First-principles data

r2SCAN+rVV10 predicts that a top Al atom (originally bonded to 3 O) carrying 3 OCH3 (the surface has 3 H on its O atoms) on clean surface of amorphous Al2O3 (1.11 nm² slab cell) (remark: one patch of a glass that a learned potential made) has a Bader charge of the Al atom of 2.59 e, a combined Bader charge of the ligands of -2.59 e, a distance the Al atom is displaced outwards of 0.91 Å, a shortest bond distance from the Al atom to the surface of 1.86 Å and a CN of Al to the surface (remaining bonds, excluding ligands) of 2.